First-principles data

HSE gives Cd substituting for Cu in stannite Cu2HgSnSe4 (I-42m) (1 in 8) a theoretical gap between filled and empty levels of 0.000 eV.

r²SCAN gives a neutral Ga-on-As antisite (site 1 of 2) in Ga3As2Sb (R3) (24-atom cell) a theoretical gap between filled and empty levels of 0.000 eV.

r²SCAN gives nickel replacing indium (Ni_{In}) in zinc-blende indium(III) nitride (3.7% Ni) (remark: doubtful: the moment doesn't fit the electron count, so bands are partly filled on this k-mesh) a theoretical gap between filled and empty levels of 0.000 eV.

HSE predicts that a neutral missing selenium atom (V_{Se}) (site 1 of 2) in Pb₄SSe₃ (Imm2) (32-atom cell) has a theoretical gap between filled and empty levels of 0.000 eV.

HISS+SOC gives AgIn2Po3At (P1) (remark: doubtful) a theoretical gap between filled and empty levels of 0.181 eV.

DSH gives hydrogen replacing oxygen (H_{O}) (next to 1 Si) in SnGeSi₂O₈ (P4̄) (1 in 16) a theoretical gap between filled and empty levels of 4.091 eV, a net spin moment of the cell of 1 μB and a largest spin moment on one atom of 0.148 μB.

HSE predicts that cadmium replacing molybdenum (Cd_{Mo}) in molybdic oxide-II (1 in 8) has a theoretical gap between filled and empty levels of 1.926 eV, a net spin moment of the cell of 4 μB and a largest spin moment on one atom of 1.708 μB.

HSE gives molybdenum replacing tantalum (Mo_{Ta}) in B-tantalum(V) oxide (12.5% Mo) a theoretical gap between filled and empty levels of 2.094 eV, a net spin moment of the cell of 1 μB and a largest spin moment on one atom of 0.836 μB.